Formula	Symmetry	Functional	Result
BaAs2P	C2/m	r2SCAN+rVV10	rms displacement at 298 K (Ba, a) 0.110 Å; rms displacement at 298 K (Ba, b) 0.112 Å; rms displacement at 298 K (Ba, c) 0.109 Å; rms displacement at 298 K (As, a) 0.111 Å; rms displacement at 298 K (As, b) 0.097 Å; rms displacement at 298 K (As, c) 0.109 Å
Ba2Bi2O7	Imma	r2SCAN	rms displacement at 298 K (O, a) 0.090 Å; rms displacement at 298 K (O, b) 0.102 Å; rms displacement at 298 K (O, c) 0.096 Å
B2CuO6Pb2	P21/c, #14	r2SCAN	rms displacement at 298 K (Pb, a) 0.096 Å; rms displacement at 298 K (Pb, b) 0.105 Å; rms displacement at 298 K (Pb, c) 0.106 Å; rms displacement at 298 K (Cu, a) 0.093 Å; rms displacement at 298 K (Cu, b) 0.081 Å; rms displacement at 298 K (Cu, c) 0.094 Å
orthorhombic indium vanadate	-	r2SCAN	rms displacement at 298 K (O, a) 0.094 Å; rms displacement at 298 K (O, b) 0.095 Å; rms displacement at 298 K (O, c) 0.092 Å
Al2O12Si4	P-1, #2	r2SCAN+rVV10	rms displacement at 298 K (Al, a) 0.071 Å; rms displacement at 298 K (Al, b) 0.067 Å; rms displacement at 298 K (Al, c) 0.073 Å; rms displacement at 298 K (Si, a) 0.070 Å; rms displacement at 298 K (Si, b) 0.065 Å; rms displacement at 298 K (Si, c) 0.071 Å
B2CoW2	Immm, #71	r2SCAN	rms displacement at 298 K (B, a) 0.057 Å; rms displacement at 298 K (B, b) 0.065 Å; rms displacement at 298 K (B, c) 0.066 Å
CF2O3Pb2	Pbcn, #60	r2SCAN	rms displacement at 298 K (Pb, a) 0.112 Å; rms displacement at 298 K (Pb, b) 0.109 Å; rms displacement at 298 K (Pb, c) 0.114 Å; rms displacement at 298 K (C, a) 0.121 Å; rms displacement at 298 K (C, b) 0.102 Å; rms displacement at 298 K (C, c) 0.114 Å
Ir3Si	I4/mcm, #140	r2SCAN	rms displacement at 298 K (Ir, c) 0.060 Å; rms displacement at 298 K (Ir, perpendicular to c) 0.053 Å; rms displacement at 298 K (Si, c) 0.057 Å; rms displacement at 298 K (Si, perpendicular to c) 0.084 Å
Cr2Cs3NaO8	P-3m1, #164	r2SCAN	rms displacement at 298 K (Cs, c) 0.140 Å; rms displacement at 298 K (Cs, perpendicular to c) 0.164 Å; rms displacement at 298 K (Na, c) 0.164 Å; rms displacement at 298 K (Na, perpendicular to c) 0.149 Å; rms displacement at 298 K (Cr, c) 0.118 Å; rms displacement at 298 K (Cr, perpendicular to c) 0.125 Å
In2Se2Te2Zn	P1, #1	r2SCAN+rVV10	rms displacement at 298 K (Te, a) 0.119 Å; rms displacement at 298 K (Te, b) 0.115 Å; rms displacement at 298 K (Te, c) 0.115 Å; rms displacement at 298 K (Se, a) 0.116 Å; rms displacement at 298 K (Se, b) 0.119 Å; rms displacement at 298 K (Se, c) 0.114 Å
alpha-AgSbS2	C2/c	r2SCAN	rms displacement at 298 K (Ag, a) 0.162 Å; rms displacement at 298 K (Ag, b) 0.219 Å; rms displacement at 298 K (Ag, c) 0.191 Å; rms displacement at 298 K (Sb, a) 0.145 Å; rms displacement at 298 K (Sb, b) 0.138 Å; rms displacement at 298 K (Sb, c) 0.124 Å
LaO6RuSrZn	Pc, #7	r2SCAN	rms displacement at 298 K (Zn, a) 0.077 Å; rms displacement at 298 K (Zn, b) 0.076 Å; rms displacement at 298 K (Zn, c) 0.079 Å; rms displacement at 298 K (Ru, a) 0.059 Å; rms displacement at 298 K (Ru, b) 0.059 Å; rms displacement at 298 K (Ru, c) 0.062 Å